Simulation summary

- Ni2Cu2Al3 (I4mm), -2.4% biaxial strain in the (001) plane: DFT-r2SCAN volume 12 Å³ per atom